Computed values

* tetragonal SnZrPb2O6 (I4mm, tetragonal): SevenNet-0 (machine-learned potential) minimum optical phonon frequency ω_min at the Γ point (imaginary modes negative) -72.51 1/cm
* tetragonal ordered PbS0.5Se0.5 (P4/mmm, tetragonal), uniaxial [001] strain of +3%: MACE-MPA-0 (machine-learned potential) minimum optical phonon frequency ω_min at the Γ point (imaginary modes negative) -71.09 1/cm
* MgZn3O4 (P3m1): rigid-ion Morse (force field) minimum optical phonon frequency ω_min at the Γ point (imaginary modes negative) 78.29 1/cm
* orthorhombic Ga3As2Sb (Imm2, orthorhombic), under biaxial strain of -3% in the (100) plane: revPBE+D3(BJ) minimum optical phonon frequency ω_min at the Γ point (imaginary modes negative) 52.54 1/cm
* trigonal Al3As2Sb (P3m1, trigonal), uniaxial [0001] strain of +0.75%: PET-MAD-S 1.6 (machine-learned potential) minimum optical phonon frequency ω_min at the Γ point (imaginary modes negative) 56.22 1/cm
* MnCoNi (P3m1): PET-OMat-S (machine-learned potential) minimum optical phonon frequency ω_min at the Γ point (imaginary modes negative) 117.1 1/cm
* cubic trinickel silicide (Pm-3m, cubic), under biaxial strain of +2% in the (001) plane: GFN1-xTB (tight binding) minimum optical phonon frequency ω_min at the Γ point (imaginary modes negative) -74.18 1/cm
* cubic NbAg3S4 (P-43m, cubic): DFT-r2SCAN minimum optical phonon frequency ω_min at the Γ point (imaginary modes negative) 42.54 1/cm
* Ba3ZnP2S (P4/mmm), at 0.5 GPa: DFT-PBE minimum optical phonon frequency ω_min at the Γ point (imaginary modes negative) 31.05 1/cm
* hexagonal-diamond Ge (P63/mmc), -0.75% biaxial strain in the (0001) plane: Tersoff (force field) minimum optical phonon frequency ω_min at the Γ point (imaginary modes negative) 112.6 1/cm
* rhombohedral ordered MgSn0.5Si0.5O3 (R3, rhombohedral), in the unit cell of Mg2GeSiO6: DFT-PBE minimum optical phonon frequency ω_min at the Γ point (imaginary modes negative) 202.8 1/cm
* cubic AlCuPt (F-43m, cubic): EAM (force field) minimum optical phonon frequency ω_min at the Γ point (imaginary modes negative) 176.6 1/cm